Computed values

At the r²SCAN+rVV10 level, VRuF6 (R-3) shows a formation energy of -2.58 eV per atom.
According to r2SCAN, NbRuPd2 (P4/mmm) has a formation energy of -0.35 eV per atom.
According to r²SCAN+rVV10, TlKTe2 (I-4) has a formation energy of -0.65 eV per atom.
According to r2SCAN, RuRhO4 (P21/c) has a formation energy of -1.10 eV per atom.
At the HSE06 level, double perovskite WMnCa2O6 shows a formation energy of -2.62 eV per atom.
According to r2SCAN, VCd2BiO6 (Cmc21) has a formation energy of -1.81 eV per atom.
At the PBE level, BC8N (R3m) shows a formation energy of -0.04 eV per atom.
At the r²SCAN+U+rVV10 level, MnBe2F6 (C2/c) shows a formation energy of -3.30 eV per atom.